Formula	Symmetry	Method	Volume [Å³/atom]
cubic YRhPdZn	F-43m	DFT (r2SCAN)	17.0